With HSE06 on r2SCAN geometries, we obtain for As-site Si impurity at the Lomer edge dislocation with Ga core in gallium(III) arsenide (GaAs) (F4̄3m) (Burgers vector 1/2⟨110⟩, line along ⟨110⟩, glide plane (001), core structure: 5/7 ring, one defect per 16.0 Å of line) (remark: not checked against measurements; the crystal between the cell's cores is strongly sheared) a ground-state charge of the core-segregated defect, Fermi level 47% of the gap above the valence band edge of -1 e and a most stable charge state in the bulk with the Fermi level 47% of the way up the gap of -1 e.
With LAK with a full core hole on r2SCAN geometries, we obtain for an O atom (neighbours Zn at 2.07 Å (which has 4 O), In at 2.12 Å (4 O), In at 2.17 Å (6 O), In at 2.24 Å (6 O)) in amorphous In-Zn-O with In:Zn = 2:1 (defect-free, melt-quenched sample 1, broadened by 1 eV, energy scale aligned to the experimental peak of ZnO) (remark: not checked against measurements; a learned potential made the glass) a σ_peak (O K-edge absorption, 1st of 3 peaks) of 1.01 Mb, an O K-edge absorption cross section at the 2nd of 3 peaks of 0.87 Mb and an O K-edge XANES peak cross-section (peak 3 of 3) of 0.33 Mb.